Calculated properties

formula & space group & case & method & remark & result \\
\hline
H interstitial in amorphous In-Ga-Zn-O (In:Ga:Zn = 2:1:3) & - & mean over sites, Fermi level at the conduction band minimum, against ½H$_2$ & HSE06 (relaxed in HSE06) & a learned potential made the glass; not checked against measurements & defect formation energy, q = +1 -0.77 eV; formation energy E$_f$ of the -1 charge state (-1 state restricted to the hydride) 1.18 eV \\
amorphous InGaZnO4 & - & Ga atom (bonded to 5 O; to 4 O without the defect; 2.45 Å from the defect) at interstitial H (charge -1; as a hydroxyl; nearest metals Ga at 2.4 Å, Ga at 2.6 Å, Zn at 2.9 Å, In at 2.9 Å and Zn at 3.0 Å) & r2SCAN & such values missed their lab check; a learned potential made the glass; it may ionize in a larger cell; metals trap two of the electrons, and in HSE06 such forms are almost never as stable as charge +1; includes a lasting rearrangement of the glass & quadrupole interaction constant C_Q of the ⁷¹Ga nucleus -20.3 MHz; EFG tensor asymmetry 0.36 \\
gas-phase negative ion formation via e⁻ + InCl(OH)$_2$ → In(OH)$_2$⁻ + Cl & - & - & PBE0-D3(BJ)//ωB97X-D3(BJ) & not checked against measurements & thermodynamic energy threshold E$_{thr}$ at 0 K 1.42 eV \\
gas-phase dissociation TiF4(OMe2)⁺ (in loosely held pieces) → TiF4 + Me2O⁺ & - & - & ωB97M-V//ωB97X-D3(BJ) & not checked against measurements & E$_{diss}$ at 0 K 0.21 eV \\
gaseous RuO4 & - & name: ruthenium tetroxide & binary-encounter-Bethe (BEB) theory on Hartree-Fock orbitals with an ωB97M-V threshold & not checked against measurements; its ionization threshold is unsure; Hartree-Fock's electronic state may differ from DFT's & total electron-impact ionization cross section at 200 eV 7.65 Å²; total electron-impact ionization cross section at 500 eV 4.94 Å²; total electron-impact ionization cross section at 1000 eV 3.12 Å² \\
gas-phase ligand exchange between RhCl(PF3)2 and Si2H6 to form RhH(PF3)2 and SiH3SiH2Cl & - & - & ωB97X-D3(BJ) & - & molar reaction entropy Δ$_r$S at T = 298 K and p = 1 bar 20.6 J/(mol K); reaction zero-point energy change ΔE$_{ZPE}$ -0.8 kJ/mol \\
InP & - & $\mathrm{P_{i}}$ center, most stable configuration of each charge state & DD-r2SCAN & - & lowest eigenvalue of the elastic dipole tensor in charge state -1, with the Fermi level at the VBM (positive for lattice expansion) 7.1 eV; second-largest principal value of the elastic dipole tensor P$_{ij}$ at q = -1 with the Fermi level at the valence band edge (positive sign for expansion) 10.4 eV; largest elastic dipole eigenvalue at charge -1, Fermi energy at the valence-band maximum (positive if the lattice expands) 13.8 eV \\
amorphous InGaZnO_x (In/Ga/Zn molar ratio 3/1/1) & - & In atom (bonded to 5 O; 2.47 Å from the defect) at an O vacancy holding two H (charge +2; as one H on metal and a hydroxyl; the missing O was bonded to 2 In and 2 Zn; nearest metals In at 2.0 Å, Zn at 2.2 Å, In at 2.4 Å, Zn at 2.7 Å and Zn at 3.1 Å) & r2SCAN & not checked against measurements; a learned potential made the glass; without the cell's charged background, about 0.2 eV higher per unit of positive charge; with the core hole its sign may differ & In 1s binding energy shift in the initial-state approximation, relative to the In mean in the pristine film 0.33 eV; defect-induced initial-state shift in the In 1s binding energy of the same atom 0.36 eV \\
F-terminated m-ZrO$_2$($\bar{1}$11) (18.0 F nm⁻²) & - & ligand transfer F* + Ga(NMe2)3 → NMe2* + GaF(NMe2)2, which hands NMe2 to a top Zr atom (originally bonded to 5 F and 3 O), cell area 1.33 nm² & HSE06-D3(BJ)//r2SCAN+rVV10 & r2SCAN+rVV10 missed its lab check on barriers; a higher saddle may lie on the way; a lower path may exist; the starting site has a lower form; the surface is metastable, as it has a lower form & forward activation barrier starting from the adsorbed reactant 0.48 eV; transition-state energy relative to the separated reactants -0.72 eV; reverse barrier from the adsorbed products 0.68 eV; overall barrier including desorption (largest rise from any state to a later one) 1.61 eV \\
β-Si$_3$N$_4$ & P6$_3$/m & ($\mathrm{O_{N}}$–$\mathrm{C_{Si}}$) defect complex, most stable configuration of each charge state & DD-r2SCAN & not checked against measurements & ε(+1/0) − E$_v$ 3.70 eV; pressure coefficient of the (+1/0) transition level relative to the valence band maximum 4 meV/GPa; pressure dependence of the (+1/0) level depth below E$_C$, d(E$_C$ − E$_T$)/dP 10 meV/GPa \\
amorphous SiO$_2$ after drying, with exposed, strained Si and a free OH coverage of 1.4 per nm² & - & reaction MoCl5 → MoCl4* + Cl* at a full inhibitor layer of aniline (bound by aniline → C6H6N* + H*; 1.4 per nm²), less one molecule per cell,, 1.45 nm² surface unit cell, gas-phase pressure of 10 Pa & transition-state theory on r2SCAN+rVV10 & not checked against measurements; one patch of a glass that a learned potential made; the product can fall back, so it assumes a further step that takes 1 s; the slab has a lower form; with estimated vibrations & log10(net TOF / s⁻¹) at 250 °C, without competing reactions 4.1; log10(net TOF / s⁻¹) at 400 °C, without competing reactions 1.1; log10(net TOF / s⁻¹) at 550 °C, without competing reactions -1.5 \\
(111) facet of SrF$_2$ & - & reaction Sr* + 2 F* + 2 Al(CH3)3(g) → Sr vacancy + Sr(CH3)2(g) + 2 AlF(CH3)2(g) at a top Sr atom (originally bonded to 7 F), cell area 1.29 nm² & RPBE//r2SCAN+rVV10 & r2SCAN+rVV10 missed its lab check on which materials etch & overall reaction energy per atom removed 6.33 eV \\
Al(CH$_3$CH(CH$_2$)CH$_3$)2(acac)* → Al(CH$_3$CH(CH$_2$)CH$_3$)(acac)* + CH$_3$CH(CH$_2$)CH$_3$* on the Al/Ni-terminated NiAl(110) surface & - & acac: acetylacetonate & rev-vdW-DF2 & this method puts whole depositions too far uphill & energy of reaction with all species adsorbed separately -0.20 eV \\
Mo & Im-3m & Au on Mo's site & RPBE & the same calculation in PBEsol missed its lab check & relaxation volume ΔV$_{rel}$ 2.0 Å^3; formation energy sensitivity to equibiaxial tensile strain in the (110) plane, ∂E$_{form}$/∂ε -34 meV/%; strain derivative of the defect formation energy under uniaxial tension along [100] -15 meV/% \\
Ta(NH)F$_4$* → Ta(NH)F$_3$* + F* on the N-terminated ε-TaN(10$\bar{1}$1) surface & - & - & RPBE//rev-vdW-DF2 & the barrier may be too low, as DFT didn't follow the whole path & activation energy from the adsorbed reactant 0.45 eV \\
gaseous GeCl2(py) & - & name: dichloro(pyridine)germanium & ωB97M-V without VV10//ωB97X-D3(BJ) & - & magnitude of the dipole moment 7.77 D \\
amorphous InGaZnO_x (In/Ga/Zn molar ratio 1/3/2) & - & O atom (bonded to 2 Ga and 1 Zn at 1.83 to 2.17 Å), quenched sample no. 2, free of defects & LAK on r2SCAN geometries & such values missed their lab check; a learned potential made the glass & C_Q(¹⁷O) 4.03 MHz \\
GaAs & - & ($\mathrm{V_{As}}$–$\mathrm{N_{As}}$) defect complex, most stable configuration of each charge state & HSE06 & an unsure charge correction & relaxation volume in charge state +3 with the Fermi level at the valence band maximum -4.4 Å^3; relaxation volume ΔV$_{rel}$ of the +3 charge state, Fermi energy at the conduction band edge 52.3 Å^3 \\
Si(100)-(2×1), with one F on each dimer atom & - & etch step (*Si)2(*SiF)Si• + Cl2(g) → (*Si)2(*SiF)SiCl + Cl(g) (the dangling bond taking Cl from Cl2), 1.18 nm² cell & HSE06-D3(BJ)//r2SCAN+rVV10 & not checked against measurements; without the halogen atom's spin-orbit coupling & pre-reaction adsorption energy, negative for a bound state -0.33 eV \\
RuO(CH$_2$CHCHCH$_2$)/Ru(0001) & - & - & rev-vdW-DF2 & - & Bader net charge Q$_{ads}$ -0.70 e; change in work function due to adsorption of one adsorbate per 1.02 nm² -0.69 eV; ω$_{max}$ of the adsorbate (harmonic) 3054 cm-1 \\
amorphous carbon-doped silicon oxide (SiCOH) with a methyl/Si molar ratio of two thirds (represented by Si$_{27}$C$_{18}$O$_{45}$H$_{54}$) & - & reaction Si-CH3 + HCl → Si-Cl + CH4 of one molecule with one Si-CH3 bond, 1.83 Å bond selected for a low-energy activated complex, first shell of 3 O and 1 C for the attacked Si, 3 H and 1 Si for the leaving C, Si–C–neighbor angles 111°, 111°, 111° & r2SCAN on r2SCAN+rVV10 geometries & barely checked against measurements; the glass is a bond-switching model; probably about 0.2 eV too low, to judge by coupled cluster on molecules & TS energy (relative to the isolated molecule and bare glass) 1.61 eV; E$_{act}$ with respect to the molecule's most favorable state next to the bond 1.59 eV \\
gaseous Ge(SH)2 & - & name: bis(sulfanyl)germanium & binary-encounter-Bethe (BEB) theory on Hartree-Fock orbitals with an ωB97M-V threshold & not checked against measurements & electron-impact ionisation rate coefficient for Maxwellian electrons at kT = 2 eV 5.4e-16 m³/s; electron-impact ionisation rate coefficient for Maxwellian electrons at kT = 3 eV 3.9e-15 m³/s; electron-impact ionisation rate coefficient for Maxwellian electrons at kT = 5 eV 2.2e-14 m³/s; electron-impact ionisation rate coefficient for Maxwellian electrons at kT = 10 eV 9.9e-14 m³/s \\
clean TiN (100) facet & - & reaction InCp → In* + C5H5* (InCp = (cyclopentadienyl)indium), 1.16 nm² surface unit cell, gas-phase pressure of 10 Pa & transition-state theory on optB88-vdW//r2SCAN+rVV10 & r2SCAN+rVV10 missed its lab check on sticking probabilities; a lower path may exist & log10 k$_r$ (reverse reaction, k$_r$ in s⁻¹) at 250 °C 5.1 \\
interstitial F in amorphous In-Ga-Zn oxide (In:Ga:Zn = 1:3:6) & - & at a site where it rests at charge -1 as a fluoride ion, with F bonded to Ga at 1.99 Å, Zn at 2.18 Å, Fermi level at the conduction band minimum, against ½F2 & HSE06 (relaxed in HSE06) & a learned potential made the glass; not checked against measurements; one site in one model & defect formation energy, q = -1 -3.55 eV \\